1. A-type La2O3, Si–N complex (SiLa–NO), charge 0, on the O site with 4 La at 2.37 to 2.45 Å, atom: O with 1 Si at 1.68 Å and 3 La at 2.64 to 2.73 Å, 1.7 Å from the defect: r2SCAN Bader charge of O (ground state) -1.56 e, change in the Bader charge of O (from the perfect crystal) -0.20 e
2. monoclinic HfO2 (space group P21/c), S on O's site next to Sr on Hf's site, charge +2, on the O site with 3 Hf at 2.04 to 2.14 Å: r2SCAN Bader charge of O (one atom 1.6 Å from the defect's centre) -1.28 e, Bader charge of O (one atom 1.7 Å from the defect's centre) -1.26 e, Bader charge of Hf (one atom 2.6 Å from the defect's centre) 2.57 e, Bader charge of O (mean over 3 atoms 3.1 Å from the defect's centre) -1.33 e, Bader charge of O (one atom 3.2 Å from the defect's centre) -1.34 e, Bader charge of Hf (one atom 3.3 Å from the defect's centre) 2.58 e
3. clean α-Al2O3(0001) surface, surface O atom (bonded to 3 Al, and to Si of the adsorbate; 0.1 Å above the adsorbate-free surface's top heavy atom) beside intact adsorbed SiF2, areal coverage of 0.73 per square nanometer: r2SCAN on r2SCAN+rVV10 geometries (remark: partly dissociated, with a bond stretched by over 18%; at best metastable, as a reacted form is lower) Bader charge of O (ground state) -1.68 e, Bader charge of O (with the core hole, counting its charge) -0.98 e
4. cubic Y2O3, O–Al complex (O(i)–Al(Y)), charge state 0, at the Y site coordinated by 6 O at 2.25–2.33 Å: r2SCAN Bader charge of O (one atom 2.7 Å from the defect's centre, the higher in value of 2 sorts there) -1.43 e, Bader charge of Y (one atom 3.2 Å from the defect's centre) 2.21 e, Bader charge of Y (mean over 2 atoms 3.4 Å from the defect's centre) 2.21 e, Bader charge of Y (mean over 3 atoms 3.6 Å from the defect's centre) 2.20 e, Bader charge of O (one atom 3.6 Å from the defect's centre) -1.46 e, Bader charge of O (mean over 2 atoms 3.9 Å from the defect's centre) -1.46 e
5. HfZrO4 (space group Pc, no. 7), vacancy–Ta complex (VO–TaHf), polar orthorhombic phase, alternating Hf/Zr (001) layers, charge state +3, O site coordinated by 2 Hf (2.13–2.25 Å) and 2 Zr (2.13–2.26 Å): r2SCAN Bader charge of O (mean over 2 atoms 1.7 Å from the defect's centre) -1.31 e, Bader charge of O (one atom 1.9 Å from the defect's centre) -1.27 e, Bader charge of O (mean over 3 atoms 2.9 Å from the defect's centre) -1.32 e, Bader charge of Zr (one atom 2.9 Å from the defect's centre) 2.65 e, Bader charge of O (mean over 2 atoms 3.1 Å from the defect's centre, the lower in value of 2 sorts there) -1.33 e, Bader charge of O (one atom 3.1 Å from the defect's centre, the higher in value of 2 sorts there) -1.28 e
6. m-ZrO2, Ti–Mg complex (TiZr–MgZr), q = 0: r2SCAN Bader charge of O (one atom 0.7 Å from the defect's centre) -1.21 e, Bader charge of O (one atom 2.3 Å from the defect's centre) -1.25 e, Bader charge of O (one atom 2.4 Å from the defect's centre, the lower in value of 2 sorts there) -1.39 e, Bader charge of O (one atom 2.4 Å from the defect's centre, the higher in value of 2 sorts there) -1.23 e, Bader charge of O (one atom 2.8 Å from the defect's centre) -0.75 e, Bader charge of O (one atom 2.9 Å from the defect's centre) -1.38 e
7. bare, unpassivated (100) MgO, surface O atom (bonded to 4 Mg, and to Si of the adsorbate; 0.7 Å above the adsorbate-free surface's top heavy atom) beside the adsorbed product of the step Si2Cl6 → SiCl3* + SiCl3* (SiCl3 = trichlorosilyl), areal coverage of 0.71 per square nanometer: r2SCAN on r2SCAN+rVV10 geometries (remark: the product may have lower forms) Bader charge of O (ground state) -1.67 e, Bader charge of O (with the core hole, counting its charge) -0.98 e
8. bare Rh(111) surface, O atom (in Cl2MoO; bonded to Mo, and to Rh of the surface) of reacted MoOCl4 (split into Cl2MoO (on Rh) and 2 × Cl (on Rh)), areal coverage of 1.01 per square nanometer: r2SCAN on r2SCAN+rVV10 geometries (remark: other products may be lower) Bader charge of O (ground state) -0.83 e, Bader charge of O (with the core hole, counting its charge) -0.61 e, adsorbate's gain of Bader electrons with the core hole (which overstates the charge transfer) 0.90